BLYP run on NaBaTiBiO6 in F-43m, +0.5% biaxial strain in the (001) plane (remark: doubtful) finished: electron band mass = 0.34 m_e
WC run on hexagonal barium difluoride, at 4 GPa finished: electron band mass = 0.58 m_e
r2SCAN+D3(BJ) run on borazine (BNH2), at 1.5 GPa finished: electron band mass = 1.40 m_e
PBEsol+D3 run on ordered Al0.8Ga0.2P in I-4, keeping the Al4GaAs5 lattice (remark: doubtful) finished: electron band mass = 0.35 m_e